Simulation summary

When ZrCu2P2 in P-3m1 is calculated with r2SCAN meta-GGA, the wavelength of the dip in reflectivity is 650 nm and the reflectivity at the dip is 43 %.
We ran r2SCAN meta-GGA on La₂Ca₂N₃ in C2/m and found that its shear modulus μ is 45.1 GPa, its elastic modulus (E) is 113 GPa, its Poisson's ratio (μ) is 0.25, its D_calc is 4.71 g/cm³, its hydrostatic bulk modulus is 73.7 GPa and its elastic anisotropy index Aᵁ is 0.23.